{"compound": "KTaAs₂", "space_group": "I4̄2d, tetragonal", "method": "GW (G0W0 from HSE06)", "calculated smallest direct gap [eV]": 1.267}